First-principles data

With r2SCAN, we obtain for Sr2NiCuAl4 in Amm2, orthorhombic an unscreened Drude plasma frequency ħω_p of 4.25 eV, a lowest of the three principal unscreened plasma energies of 3.48 eV, an energy of the lowest plasmon mode of 12.50 eV, a −ε_1/ε_2 at 633 nm of 0.01, a total solar absorptance of an opaque surface of 43 % and a light transmittance τ_v of a 10 nm layer of 36 %.
With r2SCAN, we obtain for LaCrZr2N4 in Cmcm, orthorhombic a magnetic moment of 0.00 μB per atom.